DFT results

Q: What does MS0 give for monoclinic ordered Sn$_{0.75}$Ge$_{0.25}$Se$_2$ [P2/m] (remark: doubtful: it includes the strain energy of another functional's geometry)?
A: The energy of formation is -0.22 eV/atom.

Task: estimate the rev-vdW-DF2 result for orthorhombic BiBa$_4$SbO$_8$ [Cmmm] (remark: doubtful: it includes the strain energy of another functional's geometry).
Answer: energy of formation -2.43 eV/atom

Q: What does HSE06+D3(BJ) give for Hg4TeSe3 [Pm]?
A: The energy of formation is -0.22 eV/atom.

Task: estimate the DFT-PBEsol result for CsTlPb2Cl6 [R3].
Answer: energy of formation -1.33 eV/atom

Task: estimate the AM05 result for Sc2AuCuGe2 [P3m1].
Answer: energy of formation -0.73 eV/atom

Q: What does RPA@r2SCAN give for cubic WV [Pm$\bar{3}$m]?
A: The energy of formation is -0.03 eV/atom.

Q: What does optPBE-vdW give for CaRhSi [P4/nmm]?
A: The energy of formation is -0.81 eV/atom.

Q: What does optB86b-vdW give for tetragonal CaLi$_2$SiS$_4$ [I$\bar{4}$2m]?
A: The energy of formation is -1.49 eV/atom.